DFT results

r²SCAN run on Cu (space group Fm-3m), free-standing 0.62 nm thick (111) film, 3 atomic layers, with 9 O atoms/nm² adsorbed in an ordered layer on the top face, 300 K, current along [10-1], by projection on atomic spheres (remark: magnetic here, unlike the bulk, perhaps spuriously; functionals differ widely on its moments) finished: ballistic conductance projected onto the O adsorbate, normalized to the total = 8.1 %, layer-resolved ballistic conductance fraction (layer 1 from the top) = 24.3 %, layer-resolved ballistic conductance fraction (layer 2 from the top) = 32.2 %, layer-resolved ballistic conductance fraction (layer 3 from the top) = 35.4 %
r²SCAN run on cubic cobalt silicide (CoSi2) (space group Fm-3m), substrate-free layer, 1.84 nm thick, parallel to the (111) plane, 18 atomic layers, both faces Si-terminated and cut 0.77 Å above the next Co layer, with 8.2 O atoms/nm² adsorbed in an ordered layer on the top face, 300 K, current along [10-1], by projection on atomic spheres finished: ballistic conductance projected onto the O adsorbate, normalized to the total = 2.7 %, ballistic conductance projected onto layer 1 from the top (Si), normalised to the total = 1.6 %, ballistic conductance projected onto layer 2 from the top (Co), normalised to the total = 12.6 %, ballistic conductance projected onto layer 3 from the top (Si), normalised to the total = 1.8 %, ballistic conductance projected onto layer 4 from the top (Si), normalised to the total = 1.4 %, ballistic conductance projected onto layer 5 from the top (Co), normalised to the total = 10.9 %
r²SCAN run on cubic Mo (space group Im-3m), freestanding [111]-oriented nanowire, 2.11 nm in diameter,, 61 atoms per repeat, 300 K, current along the wire, by projection on atomic spheres (remark: the k-mesh may miscount a channel) finished: ballistic conductance fraction at undercoordinated sites = 55.0 %